| Compound | Space group | Case | Theory | Remark | Defect density required to reduce the lattice thermal conductivity by 10% at 300 K [per cm³] | Defect density required to reduce the lattice thermal conductivity by 50% at 300 K [per cm³] |
|---|---|---|---|---|---|---|
| 3C-SiC | F-43m | Au on C's site, charge +2, 1 unpaired electron, no free-carrier scattering | r2SCAN + T-matrix and Boltzmann transport | this method missed its lab check on dopants that give free carriers; the defect's scattering is probably a little low; leaves out scattering by the defect's spin or reorientation; may not be converged in the phonon mesh; rough, as its electronic state depends on the k-points; its structure depends on the supercell's size | 1.7e+18 | 2.7e+19 |